Within r2SCAN, Ti GB diffusion in fcc Al (along the Σ7 (321)[-111] symmetric tilt GB) (remark: this method missed its lab check; metastable, as the host can rebuild around the defect) is found to have an E_m(Ti_Al–V_Al) along [-111] of 1.25 eV and an E_m(Ti_Al–V_Al) along [1-45] of 1.25 eV.